DFT results

compound & symmetry & method & result \\
\hline
InPtBa2 & Amm2 & r2SCAN & density of states at the Fermi level with spin-orbit coupling 0.89 per eV per atom \\
Al2Ir3Mg & P4/mmm & r2SCAN & density of states at the Fermi level with spin-orbit coupling 0.17 per eV per atom; cohesive energy including spin-orbit coupling 5.54 eV atom⁻¹ \\
Co2Sn3 & R-3c & r2SCAN & density of states at the Fermi level with spin-orbit coupling 0.42 per eV per atom \\
Sn2AuAgLa2 & P3m1 & r2SCAN & density of states at the Fermi level with spin-orbit coupling 0.09 per eV per atom \\
Al3RhHf2 & R-3m & r2SCAN & density of states at the Fermi level with spin-orbit coupling 0.63 per eV per atom; cohesive energy including spin-orbit coupling 5.42 eV atom⁻¹ \\
Sr4AuSn & C2/c & r2SCAN & density of states at the Fermi level with spin-orbit coupling 0.68 per eV per atom \\
Ti3PdTe6 & R-3 & r2SCAN & density of states at the Fermi level with spin-orbit coupling 0.50 per eV per atom \\
Y2PtIn3 & Pmm2 & r2SCAN & density of states at the Fermi level with spin-orbit coupling 0.49 per eV per atom \\
Rh2CoW & Amm2 & r2SCAN & density of states at the Fermi level with spin-orbit coupling 0.49 per eV per atom; cohesive energy including spin-orbit coupling 5.83 eV atom⁻¹ \\
TaSe2S & Cmcm & r²SCAN+rVV10 & density of states at the Fermi level with spin-orbit coupling 0.37 per eV per atom \\
InTaFe2 & Fm-3m & r2SCAN & density of states at the Fermi level with spin-orbit coupling 0.37 per eV per atom \\
OsPb2Na2O6 & C2/m & r2SCAN & density of states at the Fermi level with spin-orbit coupling 0.14 per eV per atom \\
SnSr3N & Cmmm & r²SCAN+rVV10 & density of states at the Fermi level with spin-orbit coupling 0.08 per eV per atom \\
SnAuPd3 & Cmcm & r2SCAN & density of states at the Fermi level with spin-orbit coupling 0.36 per eV per atom \\
InAu4CuMg2 & R-3m & r2SCAN & density of states at the Fermi level with spin-orbit coupling 0.26 per eV per atom \\
PuBi2AgO8 & C2/m & r2SCAN & density of states at the Fermi level with spin-orbit coupling 0.08 per eV per atom \\
Al2Ir2Mn2VTa & P-4m2 & r2SCAN & density of states at the Fermi level with spin-orbit coupling 0.04 per eV per atom; cohesive energy including spin-orbit coupling 5.41 eV atom⁻¹ \\
NbMgTeO6 & P-31c & r2SCAN & density of states at the Fermi level with spin-orbit coupling 0.09 per eV per atom \\
La6As2Te3S & C2/m & r²SCAN+rVV10 & density of states at the Fermi level with spin-orbit coupling 0.39 per eV per atom \\
V3Co3Pt2 & Pmmm & r2SCAN & density of states at the Fermi level with spin-orbit coupling 0.77 per eV per atom; cohesive energy including spin-orbit coupling 5.05 eV atom⁻¹ \\
Al3Au5Ag2 & C2/c & r2SCAN & density of states at the Fermi level with spin-orbit coupling 0.22 per eV per atom \\
AuPtY & Cmcm & r2SCAN & density of states at the Fermi level with spin-orbit coupling 0.52 per eV per atom \\
ThCeNa2Se4 & P2/m & r²SCAN+rVV10 & density of states at the Fermi level with spin-orbit coupling 0.59 per eV per atom \\
Zn4AuY & Cmcm & r2SCAN & density of states at the Fermi level with spin-orbit coupling 0.49 per eV per atom \\
SnPd7Ge2 & I4/mmm & r2SCAN & density of states at the Fermi level with spin-orbit coupling 0.30 per eV per atom \\
PtCa2B10 & Pbam & r2SCAN & density of states at the Fermi level with spin-orbit coupling 0.04 per eV per atom; cohesive energy including spin-orbit coupling 5.98 eV atom⁻¹ \\
Pd6HfGe & Cmmm & r2SCAN & density of states at the Fermi level with spin-orbit coupling 0.23 per eV per atom \\
Au5Pd3 & Cmmm & r2SCAN & density of states at the Fermi level with spin-orbit coupling 0.34 per eV per atom \\
Ir5Fe & P2/m & r2SCAN & density of states at the Fermi level with spin-orbit coupling 0.76 per eV per atom; cohesive energy including spin-orbit coupling 6.17 eV atom⁻¹ \\
Am2LiO3 & Immm & r2SCAN & density of states at the Fermi level with spin-orbit coupling 0.84 per eV per atom \\
IrMn8Mo3 & P3m1 & r2SCAN & density of states at the Fermi level with spin-orbit coupling 0.82 per eV per atom \\
WTa6 & R-3 & r2SCAN & density of states at the Fermi level with spin-orbit coupling 1.07 per eV per atom; cohesive energy including spin-orbit coupling 7.55 eV atom⁻¹ \\